DFT results

According to Boltzmann equation in r2SCAN, GeSi7O16 (space group Cmmm) (temperature: 300) has a mean lattice thermal conductivity in r2SCAN at 300 K of 48.8 W/(m K), a lattice thermal conductivity in its worst direction at 300 K by the Boltzmann equation in r2SCAN of 33.77 W/(m K), a ratio of the best direction's lattice thermal conductivity to the worst's at 300 K by the Boltzmann equation in r2SCAN of 2.28 and a mean width of the phonons, as a share of their frequency, at 300 K by the Boltzmann equation in r2SCAN of 0.53 %.
At the r2SCAN+rVV10 level, rhombohedral Mo$_8$BS$_{16}$Br$_3$ (space group R32) shows a volume of 20.2 Å³/atom.